Calculations on intermetallic Au2AgGa (P6_3/mmc) with DFT (r2SCAN) yield a ΔE_f of -0.1 eV/atom.
Calculations on InTa3N6 (indium tantalum nitride) (Amm2) (no spin) with DFT (r2SCAN) yield a ΔE_f of -1.0 eV/atom.
Calculations on AuSbO (Imma) with r²SCAN+rVV10 yield a ΔE_f of -0.5 eV/atom.
Calculations on SnV2O5 (P21/c) with r²SCAN+U+rVV10 yield a ΔE_f of -2.3 eV/atom.
With r²SCAN+rVV10, we obtain for BeAl2Sn2N4 (beryllium aluminum tin nitride) (Pmn2_1) a ΔE_f of -0.9 eV/atom.
With DFT (r2SCAN), we obtain for CaNF (C2) a ΔE_f of -2.4 eV/atom.
Calculations on MgW3CN4 (R3m) with DFT (r2SCAN) yield a ΔE_f of -0.6 eV/atom.
With DFT (r2SCAN), we obtain for Mg2BeO3 (magnesium beryllium oxide) (Pnma) a ΔE_f of -2.7 eV/atom.